Formula; Space group; Method; Result
Cu2InGaO4; P-3m1; DFT-PBE; "lattice constant a 3.186 Å; lattice constant c 11.64 Å; density 6.092 g/cm³; mean distance to the nearest neighbour 1.922 Å"
NbCr3N4; P4/mmm; DFT-PBE; "density 6.632 g/cm³; mean distance to the nearest neighbour 2.070 Å; lattice constant a 3.016 Å; lattice constant c 8.391 Å; mean distance from the Cr site to its 6 nearest neighbours 2.114 Å"